Calculated properties

monoclinic GaPdBa (space group P21/c), cell parameters taken from CaPdGa / DFT (PBEsol) / DOS near E_F (about ±0.4 eV): 0.530 states/eV per atom
CsAgAu2Se2 (space group C2/m), -0.8% biaxial strain in the (001) plane / hybrid DFT (HSE06) / lattice parameter a: 10.23 Å / lattice parameter b: 6.513 Å / unit cell dimension c: 6.285 Å / D_calc: 6.309 g/cm³ / average distance from each atom to its closest neighbor: 2.680 Å / shortest Ag–neighbor distance in the first coordination shell: 2.532 Å
cubic AlCu2Ti (space group Fm-3m) / AM05 / compression modulus: 147 GPa
NaBe4P3 (space group R-3m) / SevenNet-l3i5 (machine-learned potential) / cell volume per atom: 14 Å3/atom
PuCd3 (space group Pm-3m) / DFT (LDA) (remark: not the ground state) / total magnetic moment per atom: 0.0 μ_B/atom
Rn (space group Fm-3m) / rVV10 / harmonic mean of the directional hole effective masses: 0.835 mₑ
orthorhombic CdPb4S5 (space group Immm) / DFT (r2SCAN) / cell volume per atom: 25 Å3/atom
Ag2HgGeS2Te2 (space group Aem2) / DFT (r2SCAN) / onset of the high-absorption region (α ≥ 10/μm): 1.566 eV / reflectance R at λ = 589 nm: 29.09 % / real part of the complex refractive index at 589 nm: 2.890 / real part of the complex refractive index at 193 nm: 1.760 / optical constant k at λ = 193 nm: 1.943
orthorhombic HgMgTe2 (space group Pmn21) / vdW-DF2 / harmonic mean of the directional hole effective masses: 0.408 mₑ
Ni3Au2Zn3 (space group P-4m2), +1.5% uniaxial strain along [001] / LDA+SOC / DOS near E_F (about ±0.2 eV): 0.438 states/eV per atom
NiTiGe half-Heusler, +2.4% [111] uniaxial strain, lateral dimensions fixed / DFT (PBEsol) / calculated E_g^dir: 1.239 eV
ZnAl4As4Se (space group R3m) / vdW-DF (remark: doubtful) / conduction-band effective mass: 0.36 mₑ